crystal & space group & case & method & remark & result \\
\hline
triclinic ZrHfO4 & P-1 & interstitial sodium, an ordered alloy & r²SCAN & - & nearest-neighbour Na–O distance, charge state 0 2.06 Å \\
tausonite (TiSrO3) & - & sodium at the strontium position & DD-RSH-CAM & - & nearest-neighbour Na–O distance, charge state +1 2.28 Å; off-center displacement of Na (charge state +1) 0.24 Å; nearest-neighbour Na–O distance, charge state -1 2.71 Å; off-center displacement of Na (charge state -1) 0.04 Å \\
t-ZrO2 & - & interstitial sodium & r²SCAN & - & nearest-neighbour Na–O distance, charge state 0 2.17 Å \\
rutile GeO2 & P42/mnm & Na on Ge's site & HSE & - & nearest-neighbour Na–O distance, charge state -1 2.05 Å; off-center displacement of Na (charge state -1) 0.00 Å; nearest-neighbour Na–O distance, charge state -2 2.05 Å; off-center displacement of Na (charge state -2) 0.03 Å; nearest-neighbour Na–O distance, charge state -3 2.06 Å; off-center displacement of Na (charge state -3) 0.00 Å \\
rhombohedral TiZrPb2O6 & R3m & sodium at the zirconium position & HSE & this charge state isn't settled & nearest-neighbour Na–O distance, charge state -3 2.16 Å; off-center displacement of Na (charge state -3) 0.14 Å \\
α-quartz SiO2 & - & sodium at the silicon position & HSE & - & nearest-neighbour Na–O distance, charge state -3 2.10 Å; off-center displacement of Na (charge state -3) 0.30 Å \\
rhombohedral NbLiO3 & R3c & interstitial sodium & r²SCAN & the guest may have taken a host atom's site & nearest-neighbour Na–O distance, charge state +1 2.13 Å \\
bromellite (BeO) & - & interstitial sodium & DD-RSH-CAM & - & nearest-neighbour Na–O distance, charge state +1 1.88 Å \\
tetragonal HfO2 & - & interstitial sodium & HSE & this charge state isn't settled & nearest-neighbour Na–O distance, charge state -1 2.12 Å \\
rhombohedral GaInZnO4 & R3m & sodium at the indium position & r²SCAN & - & nearest-neighbour Na–O distance, charge state 0 2.18 Å; off-center displacement of Na (charge state 0) 0.31 Å; nearest-neighbour Na–O distance, charge state -1 2.31 Å; off-center displacement of Na (charge state -1) 0.05 Å; nearest-neighbour Na–O distance, charge state -2 2.32 Å; off-center displacement of Na (charge state -2) 0.00 Å \\
wurtzite ZnO & P63mc & Na on Zn's site & HSE & this charge state isn't settled & nearest-neighbour Na–O distance, charge state -1 2.16 Å; off-center displacement of Na (charge state -1) 0.01 Å \\